Calculated properties

At the r2SCAN+D3(BJ) level, substitutional P on the S site (P_S) (site 1 of 3) in HfPt₂S₃Se₃ (P3m1, no. 156) (1 in 12) shows a substitution energy E_sub of 0.67 eV.
At the DFT-r2SCAN level, substitutional Sc on the Sr site (Sc_Sr) in SrWO₄ (strontium tungstate) (C2/c, no. 15) (1 in 4) shows a substitution energy E_sub of 1.90 eV.
At the r2SCAN+D3(BJ)-ATM level, substitutional Au on the vanadium site (Au_V) in L10 IrV (1 in 16) shows a substitution energy E_sub of 1.71 eV.
At the DFT-r2SCAN level, substitutional Ta on the Mo site (Ta_Mo) (8-fold site) in CoMo₃V₄ (P4/mmm, no. 123) (1 in 12) shows a substitution energy E_sub of 0.28 eV.
According to DFT-HSE06, substitutional Rh on the Lu site (Rh_Lu) in LuTaO₄ (lutetium tantalate) (P2/c, no. 13) (1 in 4) has a substitution energy E_sub of 8.07 eV.
At the DFT-r2SCAN level, substitutional W on the Lu site (W_Lu) (site 2 of 2) in X1-lutetium orthosilicate (1 in 8) shows a substitution energy E_sub of 7.95 eV.
According to DFT-r2SCAN, Ag substituting for Au (site 6 of 7) in Pd2Au7CuSn6 (Pm) (1 in 14) has a substitution energy E_sub of 0.07 eV.
At the SevenNet-0 (machine-learned potential) level, substitutional Te on the S site (Te_S) in TiS (titanium(II) sulfide) (P6̄m2, no. 187) (1 in 27) shows a substitution energy E_sub of 2.39 eV.
According to BLYP+D3, Sb substituting for Sn in Au3SnP7 (P21/m) (1 in 4) (remark: doubtful: it includes the strain energy of another functional's geometry) has a substitution energy E_sub of 1.01 eV.
At the PET-OMat-S (machine-learned potential) level, Cr substituting for Fe in edgarite (Nb3FeS6) (P6322) (1 in 4) shows a substitution energy E_sub of -0.71 eV.
At the r2SCAN+SOC level, substitutional Ti on the vanadium site (Ti_V) in Ca₂Ir₃V (P6₃/mmc, no. 194) (1 in 6) shows a substitution energy E_sub of -0.73 eV.
According to DFT (LDA), substitutional P on the C site (P_C) (next to 1 Si) in C₃Ge₂Si₄Sn (P3m1, no. 156) (1 in 9) (remark: doubtful: it includes the strain energy of another functional's geometry) has a substitution energy E_sub of 0.50 eV.
At the DFT-r2SCAN level, substitutional Fe on the Co site (Fe_Co) in Al₈CoCuRu₆ (P4/mmm, no. 123) (1 in 4) (remark: doubtful) shows a substitution energy E_sub of 0.03 eV.
According to DFT-HSE06, Hg substituting for Tl (site 1 of 2) in ScTl2SbTe4 (P2/m) (1 in 8) (remark: doubtful: it includes the strain energy of another functional's geometry) has a substitution energy E_sub of 0.90 eV.
At the r2SCAN+SOC level, substitutional W on the Hf site (W_Hf) (8-fold site) in Hf₅In₃ (P6₃/mcm, no. 193) (1 in 20) (remark: doubtful: it includes the strain energy of another functional's geometry) shows a substitution energy E_sub of 0.89 eV.
According to DFT-HSE06, substitutional Bi on the As site (Bi_As) (site 6 of 6) in As₆Ga₈PSb (Pm, no. 6) (1 in 12) (remark: doubtful: it includes the strain energy of another functional's geometry) has a substitution energy E_sub of 1.24 eV.